ωB97M-V//ωB97X-D3(BJ) gives gaseous Hf(NMe2)(OH)2 (name: (dimethylamido)dihydroxohafnium) a proportion of Hf 5d character in the vertically ionised molecular orbital of 54 %, a proportion of Hf 6s character in the vertically ionised molecular orbital of 40 %, a proportion of the orbital vacated on vertical ionisation lying outside the occupied shells of the free atoms of 5 % and an RMS radius of the orbital vacated by vertical ionization of 1.7 angstrom.
ωB97M-V//ωB97X-D3(BJ) predicts that gaseous HfF(NMe2)2 (name: bis(dimethylamido)fluorohafnium) has a proportion of Hf 5d character in the vertically ionised molecular orbital of 57 %, a proportion of Hf 6s character in the vertically ionised molecular orbital of 38 %, a proportion of the orbital vacated on vertical ionisation lying outside the occupied shells of the free atoms of 4 % and an RMS radius of the orbital vacated by vertical ionization of 1.7 angstrom.
ωB97M-V//ωB97X-D3(BJ) predicts that gaseous HfBr(NMe2)2 (name: bromobis(dimethylamido)hafnium) has a proportion of Hf 5d character in the vertically ionised molecular orbital of 62 %, a proportion of Hf 6s character in the vertically ionised molecular orbital of 32 %, a proportion of the orbital vacated on vertical ionisation lying outside the occupied shells of the free atoms of 5 % and an RMS radius of the orbital vacated by vertical ionization of 1.7 angstrom.
ωB97M-V//ωB97X-D3(BJ) predicts that gaseous Hf(NH2) (name: amidohafnium) (remark: spin-contaminated) has a proportion of Hf 5d character in the vertically ionised molecular orbital of 90 %, a proportion of the orbital vacated on vertical ionisation lying outside the occupied shells of the free atoms of 10 % and an RMS radius of the orbital vacated by vertical ionization of 1.4 angstrom.